Task: estimate the r2SCAN+rVV10 result for a bilayer of SnSSe (S-Sn-Se from the bottom) on SnSSe (Se-Sn-S from the bottom) with its upper layer shifted 7/12 of the cell's long diagonal from AcB BaC stacking (sites lettered from the bottom, anions in capitals, AcB CbA is at 1/3) (remark: not checked against measurements).
Answer: energy relative to AcB CbA stacking -0.78 meV per unit cell and interlayer spacing between the facing atomic planes 3.070 Å

Task: estimate the r2SCAN+rVV10 result for a bilayer of PtSSe (S-Pt-Se from the bottom) on PtSSe (Se-Pt-S from the bottom) with its upper layer shifted 1/6 of the cell's long diagonal from AcB BaC stacking (sites lettered from the bottom, anions in capitals, AcB CbA is at 1/3) (remark: not checked against measurements).
Answer: energy relative to AcB CbA stacking 54.25 meV per unit cell and interlayer spacing between the facing atomic planes 3.372 Å